Simulation summary

According to HSEsol, a sheet of InGaSSe has a theoretical band gap E$_g$ of 2.3 eV.